Simulation summary

Task: estimate the r2SCAN+rVV10 result for NaCl-type AlN with 4.17% Ga and 4.17% Gd substitution on the cation sublattice (fully relaxed Al44Ga2Gd2N48 supercell, one special quasi-random structure).
Answer: effective coordination number (ECN) of N 5.8 and mean N bond length 2.040 Å

Task: estimate the rev-vdW-DF2 result for an ordered monolayer of the carboxylic acid C9H18O2 (R-COOH → RCOO* + ½ H2, R = octyl) on bare (110)-oriented copper surface (coverage 4.46 molecules nm⁻², 2 per surface cell) (remark: not checked against measurements).
Answer: work function of the unfunctionalized surface 4.72 eV

Task: estimate the rev-vdW-DF2 on r2SCAN+rVV10 geometries result for the reaction Sr-O + H2 → Sr-H + H-O of one molecule with one Sr-O bond in amorphous SrTiO3 (at one 2.59 Å bond picked as typical, with the attacked Sr bonded to 7 O, and the leaving O to 1 Ti and 3 Sr at angles of 89°, 97° and 110° to the bond) (remark: not checked against measurements; a learned potential made the glass; other bonds change too; the search is unsure in glasses with a metal).
Answer: energy of the unreacted molecule adjacent to the bond vs. the isolated molecule and guest-free glass 0.56 eV

Q: What does HSE06 give for a lead-on-zinc substitution in zinc-blende ZnSe (space group F-43m) (spin-polarized, total moment 0 μB at charge state +2 and 1 μB at charge state +1) (remark: such barriers missed their lab check, and real ones can be far lower)?
A: The ΔEb for e⁻ capture (Marcus), initial charge state +2 is 1.62 eV, the classical thermal barrier for hole capture from the 1D configuration-coordinate model, starting charge state +1 is 0.00 eV and the Marcus-theory energy barrier to hole capture, initial charge +1 is 0.00 eV.

Q: What does PBEsol on HSE06 geometries give for a tin-on-hafnium substitution next to the oxygen self-interstitial in monoclinic HfO2 (space group P2_1/c) (charge +1, spin 1/2, about C1 symmetry, nucleus: Sn with 7 O at 2.03 to 2.40 Å, part of the defect, 2.84 Å from the atom with the most spin) (remark: the isotropic part lacks core polarization)?
A: The isotropic ¹¹⁹Sn hyperfine coupling constant A_iso is -62.3 MHz and the ¹¹⁹Sn dipolar hyperfine coupling T (A∥ = a_iso + 2T) is -8.08 MHz.

Task: estimate the DD-PBE0 on HSE06 geometries result for an aluminum-on-gallium substitution next to a manganese-on-gallium substitution in wurtzite GaN (charge +1, spin 3/2, about C1 symmetry, nucleus: Ga with 4 N at 1.93 to 1.95 Å, 3.24 Å from the atom with the most spin) (remark: the isotropic part lacks core polarization).
Answer: A_iso(⁶⁹Ga) 23.1 MHz and anisotropic part (A∥ − a_iso)/2 of the ⁶⁹Ga hyperfine interaction 1.92 MHz

Task: estimate the PBEsol ΔSCF on r2SCAN+rVV10 geometries result for a C atom (bonded to 2 H, C and Si) of intact adsorbed (3-aminopropyl)triethoxysilane on bare (110)-oriented molybdenum surface (coverage = 0.65/nm2) (remark: not checked against measurements).
Answer: core-level C 1s binding-energy shift (relative to C bonded to 2 H, C and Si in gaseous APTES, after adding the adsorbate-free surface's work function) 0.02 eV

Q: What does r²SCAN give for Ag on Si's site in HfSiO4 (space group I41/amd)?
A: The shortest Ag–O separation, defect charge -2 is 1.93 Å, the off-center distance of the Ag dopant, charge state -2 is 0.67 Å, the shortest Ag–O separation, defect charge -3 is 1.98 Å and the off-center distance of the Ag dopant, charge state -3 is 0.86 Å.

Q: What does B2GP-PLYP-D3(BJ)//ωB97X-D3(BJ) give for the gas-phase dissociation SiCl3(hfac) → SiCl3 + hfac (hfac: hexafluoroacetylacetonato) (remark: not checked against measurements)?
A: The bond dissociation energy at 0 K is 4.36 eV.

Task: estimate the TASK result for In_P near the Al2O3/In-terminated InP(001) interface (7.8 Å into the InP from interface 2, the lower cation-terminated (001) face of InP against Al2O3, at a site bonded to 4 In) (remark: one site in one model; one charge is only metastable; includes a wider rearrangement of the stack; the same calculation in HSE06 missed its lab check).
Answer: +3/+2 trap level above the InP valence band edge -0.21 eV

Task: estimate the r2SCAN+rVV10 result for Ca on Sb's site in rhombohedral Sb2Te3 (space group R-3m).
Answer: net atomic charge of Ca from Bader analysis, defect charge state -1 1.42 e

Task: estimate the r2SCAN+rVV10//rev-vdW-DF2 result for the reaction Al(CH3)(Cp)* → Al(Cp)* + CH3* on Al-terminated Ni2Al3(10-11) (remark: this method puts whole depositions too far uphill).
Answer: reaction energy E_rxn, non-interacting separate adsorbates -0.33 eV

Q: What does r2SCAN+rVV10 give for a gain peak (mostly the C-H stretch of CH3 bonded to C; the higher in wavenumber of 2 such) in the infrared difference spectrum (after less before, reacting groups only, field normal to the surface, 20 cm-1 line width) of the step AlMe2(OiPr) → AlMe(OiPr)* + Me* on Ru(0001) with no preadsorbed species (1.0 nm² surface cell) (remark: such values missed their lab check in r2SCAN+rVV10; the product may have lower forms)?
A: The harm. freq. is 3043 cm-1.

Task: estimate the optB88-vdW//rev-vdW-DF2 result for the SiCl4* → SiCl3* + Cl* elementary reaction on Si-terminated PtSi ((011) facet, axes b < a < c) with an F precoverage of 5.1 per nm² (supercell area of 1.58 nm²) (remark: the same calculation in rev-vdW-DF2 missed its lab check on clean surfaces' barriers; the surface itself rearranges; the layer rearranges into a higher form than its reference, and a lower one may exist).
Answer: energy barrier for the surface reaction from the adsorbed initial state 1.88 eV, transition-state energy relative to the gas-phase reactant 1.38 eV and change in transition-state energy from the clean surface, with both energies relative to the gas 1.34 eV

Q: What does HSE06 give for an interstitial O defect in the near-interface region of a HfO2/SiO2/Si0.5Ge0.5(001) stack with the Si0.5Ge0.5 strained to match Si (0.1 Å from the upper (001) face of Si0.5Ge0.5, interface 1, into amorphous SiO2, bonded to 2 Si (charge 0) or 2 Si (charge -2)) (remark: one site in one model; the defect moves or rebonds away from this site; not converged with the cell's size; this method missed its lab check)?
A: The effective U for charge state -1 is -0.91 eV.

Q: What does HISS give for interstitial-type O defect near the boundary of a SiO2 layer on Si3N4 (on the a-Si3N4 side, 1.5 Å from interface 2, bonds to Si: 3 at charge +2, 2 at charge -2) (remark: one site in one model; shallow levels aren't counted; includes a wider rearrangement of the stack; the defect moves or rebonds away from this site; its depth differs with its charge)?
A: The energetically favored charge state with the Fermi level at the top of the valence band of amorphous Si3N4 is 2 e and the charge state of lowest formation energy at the conduction band minimum of amorphous Si3N4 is -2 e.

Task: estimate the HSE06 result for a niobium-on-magnesium substitution in rutile MgF2.
Answer: E_ZPL (electron capture, initial charge +2) 5.32 eV, dFC (electron capture, initial charge state +2) 1.70 eV, avg. phonon energy (e⁻ capture at q = +2) 73 meV, lower bound on the electron–phonon coupling strength (Huang–Rhys S) for electron capture at defect charge +2 23.3, classical barrier for nonradiative electron capture in the +2 charge state 1.93 eV and emission peak energy for radiative electron capture in charge state +2 3.62 eV

Task: estimate the LAK on r2SCAN geometries result for a Ga atom (bonded to 5 O; 3.66 Å from the defect) at an O vacancy holding one H (charge -1; as H on metal; the missing O was bonded to 2 In and 1 Zn; nearest metals In at 1.5 Å, In at 1.8 Å, Zn at 2.1 Å, Ga at 3.3 Å and Zn at 3.5 Å) in amorphous InGaZnO4 of low density (5.24 g/cm³) (remark: such values missed their lab check; a learned potential made the glass; it may ionize in a larger cell; metals trap two of the electrons, and in HSE06 such forms are almost never as stable as charge +1).
Answer: C_Q(⁷¹Ga) 14.0 MHz

Q: What does HSE06 give for a platinum-on-aluminum substitution in 2H-AlN (charge +2, spin 1/2, about Cs symmetry, nucleus: Al with 4 N at 1.86 to 1.90 Å, 3.23 Å from the atom with the most spin, mean of 2 alike)?
A: The ²⁷Al quadrupolar coupling constant is 5.84 MHz, the ηQ is 0.50, the Voronoi spin population of the atom is 0.011 electrons, the l = 1 component of the spin population in the atom's PAW sphere is 0.002 electrons and the integrated d spin density inside the atomic PAW sphere is 0.004 electrons.

Q: What does r²SCAN give for an yttrium-on-zirconium substitution next to an interstitial fluorine atom in m-ZrO2 (defect charge of -2) (remark: such values missed their lab check)?
A: The initial-state O 1s BE shift vs. pristine bulk (one atom at 2.0 Å from the defect center, lower-valued of 2 distinct environments there) is -0.93 eV, the O 1s BE(defective) − BE(pristine), initial state only, single atom, higher-valued of 2 kinds of site at 2.0 Å from the defect centre is -0.78 eV, the initial-state O 1s BE shift vs. pristine bulk (one atom, 2.5 Å from defect center) is -0.48 eV, the initial-state O 1s BE shift vs. pristine bulk (one atom, 2.7 Å from defect center) is -0.53 eV, the initial-state O 1s core-level binding energy shift relative to pristine bulk for an atom 3.0 Å from the defect center (3rd highest value among 3 inequivalent site types at that distance) is -0.54 eV and the oxygen 1s initial-state chemical shift in binding energy, referenced to the perfect lattice, for the atom with the 2nd highest value among 3 distinct kinds lying 3.0 Å from the centre of the defect is -0.47 eV.

Q: What does PBEsol on HSE06 geometries give for a mercury-on-indium substitution in bixbyite In2O3 (space group Ia-3) (charge 0, spin 1/2, on the In site with 6 O at a mean 2.19 Å, about C2 symmetry, nucleus: In with 6 O at 2.13 to 2.23 Å, 2.21 Å from the atom with the most spin, mean of 2 alike)?
A: The NQCC of ¹¹⁵In is 113 MHz and the Voronoi spin population of the atom is 0.000 electrons.

Task: estimate the rev-vdW-DF2//r2SCAN+rVV10 result for the reaction N(surface) + 3 HBr(g) → 3 Br(surface) + NH3(g) on initially clean β-Si3N4(10-10) with 4.5 N/nm² replaced by Br (3 Br per N) (1.32 nm² supercell) (remark: not checked against measurements; a rebuilt layer, which a real surface needn't reach).
Answer: mean reaction energy between zero coverage and this coverage -3.49 eV and average reaction energy from 3.0 per nm² to this coverage -3.26 eV

Q: What does DD-PBE0 on HSE06 geometries give for a magnesium-on-silicon substitution next to a nitrogen-on-carbon substitution in 4H-SiC (space group P6_3mc) (4H polytype, charge 0, spin 1/2, on the hexagonal site of C and the quasi-cubic site of Si, about C1 symmetry, nucleus: C with 4 Si at 1.88 to 1.90 Å, 2.88 Å from the atom with the most spin, the lower in isotropic coupling's size of 2 such)?
A: The isotropic ¹³C hyperfine coupling constant is 10.7 MHz, the b(¹³C) (where A∥ = a + 2b) is 6.61 MHz and the Voronoi spin population of the atom is 0.059 electrons.

Task: estimate the PBEsol on HSE06 geometries result for a carbon-on-oxygen substitution next to a carbon-on-oxygen substitution in alpha-Al2O3 (charge -1, spin 1/2, about C1 symmetry, nucleus: Al with 5 O at 1.85 to 2.05 Å and 1 C at 1.94 Å, 1.94 Å from the atom with the most spin) (remark: the isotropic part lacks core polarization).
Answer: isotropic ²⁷Al HFCC -14.0 MHz and axial part b of the aluminum-27 hyperfine interaction (A∥ = A_iso + 2b) 2.04 MHz